Calculated properties

formula; symmetry; case; method; result
ordered Si₀.₅Ge₀.₅; No. 51; -2.4% axial strain in the [001] direction; DFT (PBE); wavenumber of the lowest-lying optical phonon at the Brillouin zone centre (negative if imaginary) 96.61 1/cm
ordered Ge₀.₁₂₅Si₀.₈₇₅; No. 25; shear strain of +1.5% between the [100] and [010] directions; PET-OMAD-S (machine-learned potential); wavenumber of the lowest-lying optical phonon at the Brillouin zone centre (negative if imaginary) 100.2 1/cm
Pd5Ge2Si3; C2/m; -; MACE-MPA-0 (machine-learned potential); wavenumber of the lowest-lying optical phonon at the Brillouin zone centre (negative if imaginary) 37.27 1/cm
CuGeSeTe; No. 123; -; PET-OMat-S (machine-learned potential); wavenumber of the lowest-lying optical phonon at the Brillouin zone centre (negative if imaginary) -73.53 1/cm
Zn₄Cd₃O₇; No. 44; -; SevenNet-0 (machine-learned potential); wavenumber of the lowest-lying optical phonon at the Brillouin zone centre (negative if imaginary) 40.80 1/cm
orthorhombic Ca2Si; Pnma; -; SevenNet-0+D3(BJ) (machine-learned potential); wavenumber of the lowest-lying optical phonon at the Brillouin zone centre (negative if imaginary) 79.38 1/cm
L10 NiFe; P4/mmm; -; DFT (PBE); wavenumber of the lowest-lying optical phonon at the Brillouin zone centre (negative if imaginary) 203.6 1/cm
ordered Ta₀.₅Nb₀.₅W; No. 47; -; PET-MAD-S 1.6 (machine-learned potential); wavenumber of the lowest-lying optical phonon at the Brillouin zone centre (negative if imaginary) 126.6 1/cm
Zn4SeS3; P-43m; at 5 GPa; DFT (PBEsol); "wavenumber of the lowest-lying optical phonon at the Brillouin zone centre (negative if imaginary) 74.43 1/cm; average ε∞ 6.344; orientationally averaged refractive index in the long-wavelength limit 2.519; double refraction (ne − no) 0.000"
Nb4CN3; R-3m; -; PET-OMAD-S (machine-learned potential); wavenumber of the lowest-lying optical phonon at the Brillouin zone centre (negative if imaginary) 108.3 1/cm
Al₂RhRu; No. 123; +2% axial strain in the [110] direction; MACE-MPA-0 (machine-learned potential); wavenumber of the lowest-lying optical phonon at the Brillouin zone centre (negative if imaginary) 124.9 1/cm
TiVHf₂N₄; No. 65; -; PET-OMat-S (machine-learned potential); wavenumber of the lowest-lying optical phonon at the Brillouin zone centre (negative if imaginary) -125.8 1/cm
Hf₂Ni; No. 225; -; DFT (r2SCAN); wavenumber of the lowest-lying optical phonon at the Brillouin zone centre (negative if imaginary) 150.0 1/cm
ε-FeSi; No. 198; +2.4% axial strain in the [001] direction; DFT (r2SCAN); wavenumber of the lowest-lying optical phonon at the Brillouin zone centre (negative if imaginary) 222.9 1/cm
AlRu₂Ta; No. 123; shear strain of +5.4% between the [100] and [001] directions; DFT (PBE); wavenumber of the lowest-lying optical phonon at the Brillouin zone centre (negative if imaginary) 132.7 1/cm
PbSi₂C₃; No. 156; P = 6 GPa; DFT (PBE); wavenumber of the lowest-lying optical phonon at the Brillouin zone centre (negative if imaginary) 98.38 1/cm
Hg₃Cd₃Se₂Te₄; No. 156; -; PET-MAD-S 1.6 (machine-learned potential); wavenumber of the lowest-lying optical phonon at the Brillouin zone centre (negative if imaginary) 14.83 1/cm
Hf3Ti2CrN6; Pm; -; PET-OMat-S (machine-learned potential); wavenumber of the lowest-lying optical phonon at the Brillouin zone centre (negative if imaginary) 98.33 1/cm
SnGeSiO₆; No. 3; -; MACE-MPA-0 (machine-learned potential); wavenumber of the lowest-lying optical phonon at the Brillouin zone centre (negative if imaginary) -97.52 1/cm
VCo2Ge; Fm-3m; -; DFT (PBE); wavenumber of the lowest-lying optical phonon at the Brillouin zone centre (negative if imaginary) 217.5 1/cm
Ag₂Ge₂O₃; No. 166; P = 3 GPa; PET-OMAD-S (machine-learned potential); wavenumber of the lowest-lying optical phonon at the Brillouin zone centre (negative if imaginary) -148.0 1/cm
HgZn3S2Se2; P3m1; -; r2SCAN+D3(BJ); wavenumber of the lowest-lying optical phonon at the Brillouin zone centre (negative if imaginary) 26.63 1/cm
AgRbF₃; No. 221; -; DFT (LDA); wavenumber of the lowest-lying optical phonon at the Brillouin zone centre (negative if imaginary) 75.56 1/cm
Cs2SeBr6; Fm-3m; -; DFT (PBEsol); "wavenumber of the lowest-lying optical phonon at the Brillouin zone centre (negative if imaginary) 38.60 1/cm; average ε∞ 4.511; orientationally averaged refractive index in the long-wavelength limit 2.124; double refraction (ne − no) 0.000"